Computed values

PBEsol run on TaPt (Cmcm) finished: DOS within ~0.2 eV of EF = 0.900 states/eV per atom, avg. Fermi velocity vF = 3.363 10⁵ m/s